Simulation summary

## α-quartz SiO2, C_O–Sn_Si complex, charge +1, spin 1/2, about C1 symmetry, nucleus: O with 1 Si at 1.61 Å and 1 Sn at 1.97 Å, 2.83 Å from the atom with the most spin
r2SCAN on HSE06 geometries results
remark: this charge is never the stable one; in a test radical the isotropic part was over 25% off the all-electron value
isotropic ¹⁷O hyperfine coupling a: -11.4 MHz
axial ¹⁷O hyperfine coupling b (A∥ = a + 2b): -0.65 MHz